We ran HSE06 on V_O near the Al2O3/Ge(001) interface (6.0 Å deep in a-Al2O3 on the lower Ge(001) face, interface 2, 3 Al neighbours) (remark: one site in one model) and found that its integrated spin density in charge state +2 is 0.00 Bohr magnetons and its shortest Al···Al separation across the vacancy, charge state +2 is 3.98 Å. We ran r2SCAN+rVV10 on the reaction Ge-Se + HCl → Ge-Cl + H-Se of one molecule with one Ge-Se bond in vitreous GeSe (precursor state, intact molecule beside a representative 2.4 Å bond in a 98° Ge–Se–Ge bridge, target Ge bound to 4 Se, departing Se to 2 Ge) (remark: a learned potential made the glass) and found that its distance between the attacked Ge and the leaving Se is 2.39 Å, its separation between the Ge under attack and the incoming molecule's Cl is 3.99 Å, its distance of the transferred hydrogen atom from the molecule's chlorine atom is 1.33 Å and its Se···H distance (leaving atom to transferred atom) is 2.94 Å. When a C atom (bonded to 3 H and Hf, and to 3 Mo of the surface) of intact adsorbed Hf(MeCp)2Me(OMe) on clean Mo(110) (at a coverage of 0.65/nm²) is calculated with RPBE ΔSCF on r2SCAN+rVV10 geometries (remark: not checked against measurements; partly dissociated, with a bond stretched by over 18%; at best metastable, as a reacted form is lower), the core-level C 1s binding-energy shift (relative to C bonded to 3 H and Hf in gaseous Hf(MeCp)2Me(OMe), after adding the adsorbate-free surface's work function) is 1.23 eV. When Rh2Si (Pnma) (Co2Si-type phase, cell edges b < a < c, stretched along [001] with zero transverse and shear stresses) is calculated with r2SCAN (remark: this method missed its lab check), the ideal tensile strength σ_ideal at the first Cauchy stress maximum is 11.2 GPa and the ideal strength normalized by Young's modulus is 0.071. When amorphous Ta54N36O10 (melt-quenched) is calculated with PBEsol (remark: a learned potential made the glass), the typical O–O NN distance is 2.62 Å, the typical separation between each O atom and its closest N atom is 2.67 Å, the typical separation between each O atom and its closest Ta atom is 2.02 Å, the typical N–N NN distance is 2.74 Å, the typical separation between each N atom and its closest Ta atom is 2.04 Å and the typical Ta–Ta NN distance is 2.81 Å. When a F–N defect pair (F_O–N_O) in rutile O2Sn (charge 0, C2v symmetry, local vibrational mode: the 2nd highest of 3) is calculated with PBEsol at r2SCAN's lattice (remark: its lab check passed, but had no case like this; may lie within the host's longitudinal optical band), the ν_harm is 770 cm⁻¹. We ran RPBE//r2SCAN+rVV10 on the reaction GaCl3(g) + NH2* → NH(GaCl2)* + HCl(g) (exchange with a surface group; the two bonds swap partners) at a surface In atom on otherwise bare InN(10-10) (H bonded to a neighbouring N, A = 1.61 nm² per cell) (remark: not checked against measurements; a lower path may exist; no saddle was found; the surface rearranged as it relaxed) and found that its activation energy from the adsorbed state is 2.96 eV. We ran optB88-vdW//rev-vdW-DF2 on the reaction ZrBr4* + AlH2* → AlH2Br* + ZrBr3* on D0₂₃-structured ZrAl3(110) with Al termination (remark: this method puts whole depositions too far uphill) and found that its reaction energy with each species adsorbed separately is 0.21 eV. When a Fe interstitial (Fe_i) in sapphire (Al2O3) (most stable geometry for each charge state) is calculated with DD-r2SCAN (remark: the supercell may bias an open shell's anisotropy; not checked against measurements), the strain derivative of the defect formation energy, dE_f/dε, for biaxial tension in the (001) plane, q = +1, EF at the VBM is -135 meV/% and the formation energy change per unit tensile strain under [100] uniaxial stress, q = +1, EF at the valence band maximum is -48 meV/%. When an ordered monolayer of the phosphonic acid C12H24F3O3P (R-PO(OH)2 → RPO3H* + ½ H2, R = 12,12,12-trifluorododecyl) on bare NiAl(110) (4.33 molecules per nm², 1 per cell) is calculated with BEEF-vdW on rev-vdW-DF2 geometries (remark: this kind of calculation missed its lab check; such changes were mostly too negative), the WF shift vs. uncoated substrate is -0.12 eV. When the etch step (*Br)(*SH)2ZnBr → the surface without it + ZnBr2(g) (ZnBr2 leaving; once the site has reacted with 2 HBr) on zinc blende ZnS(110), unpassivated (surface unit cell of 1.22 nm²) is calculated with ωB97M-V//r2SCAN+rVV10 (remark: not checked against measurements), the E_rxn to the isolated products is 1.16 eV. We ran r2SCAN on a Mg–vacancy defect pair (Mg_Ga–V_Ga) in GaN (net spin moment: 2 μB for charge 0, 3 μB for charge -1, metastable defect configuration for charge 0) (remark: may be a broken-symmetry spin state; the spin is unsure) and found that its mass-weighted lattice relaxation ΔQ between the 0 and -1 charge states is 1.23 amu^½ Å and its ΔR_max between charge states 0 and -1 is 0.08 Å. When an ordinary near-interface As–As bond in Al2O3/In0.5Ga0.5As(001) (As-terminated substrate) (1.2 Å into the In0.5Ga0.5As from interface 1, the upper As-terminated (001) face of In0.5Ga0.5As against Al2O3, total charge 0, reaction: among the atoms of As-As + HCl, a step that breaks As-As and As-H and forms As-As and As-H) is calculated with HISS (remark: one path at one site in one model; not checked against measurements), the energy of the initial state with respect to the neutral site plus free HCl is -0.83 eV and the final-state energy relative to the isolated neutral site and gas-phase HCl is -1.66 eV. We ran transition-state theory with Eckart tunneling on ωB97M-V//ωB97X-D3(BJ) on the metathesis reaction Rh(CH2CHCH2)(CO)2 + SiCl(CH3)3 → RhCl(CO)2 + Si(CH2CHCH2)(CH3)3 in the gas phase (remark: not checked against measurements) and found that its log₁₀[k∞(100 °C)/(cm³ molec⁻¹ s⁻¹)] is -32.5, its log₁₀[k∞(200 °C)/(cm³ molec⁻¹ s⁻¹)] is -29.0, its log₁₀[k∞(300 °C)/(cm³ molec⁻¹ s⁻¹)] is -26.8 and its log₁₀[k∞(400 °C)/(cm³ molec⁻¹ s⁻¹)] is -25.2. We ran r2SCAN+rVV10 on a lone Mg ad-atom directly on InAs(110), with no layer in between (remark: this method missed its lab check on barriers; the adatom is metastable, as it's lower once it enters or rearranges the surface) and found that its lowest-barrier direction's hop activation energy is 0.699 eV and its hopping diffusion barrier along the second easiest direction is 1.196 eV. When an O atom (bonded to 3 Ga; 3.98 Å from the defect) at interstitial H (charge -1; as a hydroxyl; nearest metals Ga at 2.4 Å, Ga at 2.5 Å, In at 2.6 Å, Ga at 3.0 Å and Ga at 3.1 Å) in indium gallium oxide (amorphous, 1 In per 5 Ga) is calculated with r2SCAN (remark: not checked against measurements; a learned potential made the glass; metals trap two of the electrons, and in HSE06 such forms are almost never as stable as charge +1; without the cell's charged background, about 0.2 eV higher per unit of positive charge; with the core hole its sign may differ), the initial-state O 1s binding energy relative to the average for oxygen in the defect-free film is 0.32 eV and the initial-state oxygen 1s core-electron binding energy minus that of the same atom without the defect is -0.04 eV. We ran r2SCAN+rVV10 on a polar orthorhombic Hf0.5Zr0.5O2(001) thin film (space group Pca2_1) with silicon-terminated CoSi2(001) top and bottom electrodes shorted together (8 cation planes thick, ordered alloy, fluorite-type CoSi2 strained to fit the film, abrupt single-domain model, polarization counted from cubic fluorite, with 1/2 O removed for each outermost cation at its top interface, polarized away from the top interface, at the interface that the polarization points away from) (remark: not checked against measurements; the electrode is strained by up to 5.1%) and found that its area-normalised count of contacts from film zirconium to electrode silicon is 15.1 per nm², its closest Zr(film)···Si(electrode) contact is 3.03 Å and its average Zr(film)–Si(electrode) bond length is 3.09 Å. We ran harmonic transition-state theory on rev-vdW-DF2 on CH3(ads) → CH2(ads) + H(ads) on NbSi2(10-12) (Si termination, Si precoverage 11.7 nm⁻²) (1.53 nm² surface supercell) (remark: this method missed its lab check on clean surfaces' barriers; the layer has a lower arrangement that the search missed) and found that its log10 of the forward rate coefficient in s⁻¹ at 200 °C is -4.2, its log10 of the forward rate coefficient in s⁻¹ at 300 °C is -1.2, its log10 of the forward rate coefficient in s⁻¹ at 400 °C is 1.0 and its log10 of the reverse reaction rate per site in s⁻¹ at unit coverages and 300 °C is -1.9. When the recoil ejection of Cl from the surface of clean Al(111) surface after addition of 14.5 Cl/nm² (PKA: outermost Cl with 1 Cl–Al bond to the surface, direction: outward normal, cell: 0.83 nm², temperature: 0 K) is calculated with r2SCAN+rVV10 on r2SCAN geometries (remark: the same calculation in r2SCAN missed its lab check on differences between elements' cohesive energies), the energy cost of removing a neutral chlorine atom with all atomic positions fixed is 5.12 eV. When the proton-transfer transition state of the gas-phase ligand exchange MoF6 + CH3C(O)OH → Mo(CH3C(O)O)F5 + HF (singlet reaction channel) is calculated with ωB97X-D3(BJ), the magnitude of the imaginary wavenumber is 80 cm⁻¹ and the Σq_Hirshfeld (atoms of reactant 1) is -0.10 e. We ran r2SCAN+rVV10 on Ti migration in bulk Cu (remark: the same calculation in r2SCAN missed its lab check) and found that its substitutional Ti energy relative to the most stable Ti site there is 0.00 eV and its energy of the Ti–vacancy complex on Cu sites above the most stable Ti configuration there is 1.22 eV. When Os on Si's site in TaSi2 (P6222) (rich limits set by the pure elements or spontaneous vacancies, ignoring other compounds) is calculated with r2SCAN (remark: not checked against measurements), the Os impurity formation energy in the Ta-rich limit, referenced to bulk Os is 1.30 eV and the Os impurity formation energy in the Si-rich limit, referenced to bulk Os is 1.99 eV. We ran a collision-limit estimate on CCSD(T)//PBE0-D3(BJ) on the gas-phase reaction AlMeCl2(AsH3) → AlMeCl2 + AsH3 (remark: not checked against measurements) and found that its log10 of an upper bound on the high-pressure rate constant in s⁻¹ at 200 °C is 12.5. When polar orthorhombic (Pca21) ZrO2 with Ce on 6.25% of the cation sites ((001) film at +2% biaxial strain, one quasi-random Zr30Ce2O64 cell, uniform polarization reversal through the tetragonal structure) is calculated with r2SCAN+rVV10 (remark: the tetragonal structure is no minimum here, so the path may pass by others), the mean anion displacement relative to the cations is 0.507 Å and the mean effective charge of an anion over its switching displacement is -1.87 e.